Within WC, trigonal In6N2P3As (P3m1, #156) is found to have a calculated bandgap energy of 0.00 eV.
Within PBEsol, orthorhombic TlNa2PO4 (Imm2, #44) is found to have a cell volume per atom of 14.8 Å³ per atom.
rutile molybdenum dioxide (P4_2/mnm, #136) (+3.6% shear, axes [110] and [001]) was studied in HSE06, where its magnetic moment equals 0.67 Bohr magnetons per atom.
Within r2SCAN, orthorhombic WBa2O5 (Pnma, #62) (under uniaxial strain of +3.6% in the [100] direction, other dimensions fixed) is found to have a lowest optical phonon frequency at Γ (imaginary shown as negative) of -75.22 cm^-1, a mean clamped-ion dielectric constant of 4.112 and a directionally averaged long-wavelength refractive index of 2.028.